Crystal & Space group & Method & Direction-averaged hole mass m$_{h}$ (harmonic mean) [m_0] \\
\hline
ZrOS & P2$_{1}$3 & PW91 & 0.633 \\